Calculated properties

Formula; Space group; System; Theory; Change of the net moment by a vacancy [μB]
monoclinic Na2TlInS4; P2/m; neutral vacancy on the In sublattice; DFT-r2SCAN; 0.00
trigonal ScIn2(BO3)3; P-3c1; neutral vacancy on the O sublattice; DFT-HSE06; 0.00